First-principles data

Formula, Symmetry, Method, Alloy formation enthalpy from the Fm-3m parent compounds GaN and InN [meV/atom]
ordered In0.5Ga0.5N, P4/mmm, MACE-MPA-0 (machine-learned potential), 81.35